Computed values

With DFT-r2SCAN, we obtain for intermetallic MnCo5Ga6 (Immm) an average volume per atom of 12.1 Å³/atom.
Calculations on Cs2CoO2 (cesium cobalt oxide) (I4/mmm) with r²SCAN+rVV10 yield a formation energy per atom of -1.34 eV per atom.
With DFT-HSE06, we obtain for La3As5O12 (R3) an average volume per atom of 16.7 Å³/atom.
Calculations on C15 TaCo2 (Fd-3m) with DFT-r2SCAN yield a theoretical density of 12.88 g/cm^3, a decomposition energy (negative if stable) of 34 meV/atom and a density of states at the Fermi level of 0.68 per eV per atom. Experimentally, TaCo2 (α, MgZn2 type, P63/mmc) has a density of 12.73 g/cm³ (X-ray density, X-ray diffraction).
With DFT-r2SCAN, we obtain for LaAc2V2N6 (lanthanum actinium vanadium nitride) (I4/mmm) a weighted surface energy of the Wulff shape of 0.97 J/m2, a percentage area of the main crystallographic form in the equilibrium habit of 41 %, an equilibrium crystal shape (ECS) flatness of 1.73, an elongation of the Wulff polyhedron of 1, a degree of sphericity of the equilibrium crystal habit of 0.88 and a formation energy at a particle size of 5 nm of -1.335 eV per atom.
Calculations on Sr2HgTeO6 (P21/c) with DFT-HSE06 yield a theoretical VBM–CBM gap of 2.82 eV.
With DFT-r2SCAN, we obtain for the (113) surface of intermetallic IrCu2Zn5 (P4/mmm) a specific surface energy of 1.27 J/m2.
With the study of doping limits (r²SCAN+rVV10, against HSE06's band edges), we obtain for Li2HgS2 (lithium mercury sulfide) (C2/m) a Fermi-level limit for hole doping, measured upward from the top of the valence band of 0.74 eV, an E_CBM − E_pin for n-type doping of 0.91 eV and a minimum of the electron and hole doping limits of 0.74 eV.